At the PBE level, Fe substituting for Pt in PtCuAl3 (P3m1) (under +2% of biaxial strain in the (0001) plane, 1 in 9) shows a lattice constant a of 4.325 Å, a lattice constant c of 5.013 Å, a mean distance from the doped site to its 11 nearest neighbours of 2.598 Å and a change in volume per atom of -0.455 %.
At the PBEsol level, monoclinic Ga2AlAs3 (Cm, no. 8) shows a lattice constant a of 6.942 Å, a lattice constant b of 12.03 Å and a lattice constant c of 4.014 Å.
According to PBE, cubic GeS (Fm-3m, no. 225) has a lattice constant a of 5.437 Å, a density of 4.326 g/cm³, a mean distance to the nearest neighbour of 2.719 Å and a mean distance from S to its 6 nearest neighbours of 2.719 Å. In the lab, GeS (amorphous) shows a density of 3.31 g/cm³ (red-brown form, specific gravity).
According to PBEsol, monoclinic PtPdGe2 (P21/m, no. 11) has a lattice constant a of 5.730 Å, a lattice constant b of 3.644 Å, a lattice constant c of 6.122 Å, a density of 11.61 g/cm³, a mean distance to the nearest neighbour of 2.486 Å and a β of the conventional cell of 90.13 °.
According to PBEsol, Ge on the Al site in rhombohedral InAlO3 (R3c, no. 161) (1 of 8 replaced) has a lattice constant a of 5.181 Å, a lattice constant c of 13.34 Å, a mean distance from the doped site to its 6 nearest neighbours of 1.931 Å and a change in volume per atom of 1.177 %.
According to r²SCAN, orthorhombic CrTiHfN3 (Imm2, no. 44) has a lattice constant a of 3.063 Å, a lattice constant b of 4.366 Å, a lattice constant c of 9.128 Å, a density of 8.715 g/cm³, a mean distance to the nearest neighbour of 2.120 Å and a shortest distance between two atoms of 2.094 Å.
At the PBE level, Zn substituting for Ru in RuPdSi2 (Pmn21) (25% Zn) shows a lattice constant a of 3.182 Å, a lattice constant b of 5.701 Å, a lattice constant c of 6.387 Å, a mean distance from the doped site to its 6 nearest neighbours of 2.593 Å and a change in volume per atom of 1.752 %.
At the PBEsol level, Hf on the Ti site in tetragonal TiNbO4 (I-4m2, no. 119) (1 of 5 replaced) shows a lattice constant a of 3.916 Å, a lattice constant c of 9.713 Å, a mean distance from the doped site to its 6 nearest neighbours of 2.070 Å and a change in volume per atom of 2.359 %.
According to r²SCAN, defect stannite ZnIn2Se4 has a lattice constant a of 5.809 Å, a lattice constant c of 11.43 Å, a density of 5.259 g/cm³, a mean distance to the nearest neighbour of 2.510 Å and a mean distance from Se to its 3 nearest neighbours of 2.561 Å. Experiment gives it a = 5.71, c = 11.449 Å (defect zincblende, MgIn2Te4 type). Experiment gives ZnIn2Se4 (tetragonal) a density of 5.36 g/cm³ (directly measured).
According to r²SCAN, Ga on the Sn site in Zr2CSn MAX phase (P63/mmc, no. 194) (12.5% Ga doping) has a lattice constant a of 3.373 Å, a lattice constant c of 14.59 Å, a mean distance from the doped site to its 12 nearest neighbours of 3.220 Å and a change in volume per atom of -0.692 %.
According to PBEsol, antifluorite Li2Se has a lattice constant a of 5.946 Å, a density of 2.933 g/cm³, a mean distance to the nearest neighbour of 2.575 Å and a mean distance from Se to its 8 nearest neighbours of 2.575 Å. In the lab, it shows a = 6.01 Å (cF12) and a density of 2.91 g/cm³.
At the LDA level, monoclinic FeTi2S4 (C2/m, no. 12) shows a lattice constant a of 12.11 Å, a lattice constant b of 3.294 Å, a lattice constant c of 5.614 Å, a density of 4.653 g/cm³, a mean distance to the nearest neighbour of 2.274 Å and a β of the conventional cell of 116.9 °. When FeTi2S4 (heideite, C2/m) is measured, the density is 3.95 g/cm³.
According to PBEsol, Te substituting for Cl (9-fold site) in BaSrF2ClI (Pm) (12.5% Te) has a lattice constant a of 8.055 Å, a lattice constant b of 4.286 Å, a lattice constant c of 8.597 Å, a mean distance from the doped site to its 9 nearest neighbours of 3.429 Å and a change in volume per atom of 1.534 %.
At the PBE level, cubic Ta2MoCo (Fm-3m, no. 225) shows a lattice constant a of 6.311 Å, a density of 13.66 g/cm³, a mean distance to the nearest neighbour of 2.733 Å and a shortest distance between two atoms of 2.733 Å.
At the r²SCAN level, monoclinic ordered Sn0.5Ge1.5SiN4 (Pm, no. 6) shows a lattice constant a of 7.964 Å, a lattice constant b of 3.076 Å and a lattice constant c of 8.071 Å.
At the PBE+D3(BJ) level, hexagonal ordered In0.5Ga0.5Te (P-6m2, no. 187) shows a lattice constant a of 4.190 Å and a lattice constant c of 16.90 Å.